First-principles data

formula & symmetry & method & small-sphere absorption in water over the 400–700 nm range [μm²/μm³] & small-sphere absorption in water over the 700–1350 nm range [μm²/μm³] \\
\hline
ThRhH$_6$ & #166 & r2SCAN & 9.4 & 19 \\
PdPtCuAl & F-43m & r2SCAN & 26 & 5.4 \\
Gd$_2$Co$_2$Br & #187 & r2SCAN & 14 & 6.6 \\
PdAu$_3$In & #63 & r2SCAN & 24 & 3.2 \\
MgHf$_2$Ti$_3$N$_6$ & #12 & r2SCAN & 33 & 6.4 \\
Sc4AsPSe2 & P2/m & r2SCAN & 12 & 16 \\
YMg3Zn & P21/m & r2SCAN & 17 & 4.9 \\
YHfRh & #74 & r2SCAN & 15 & 5.6 \\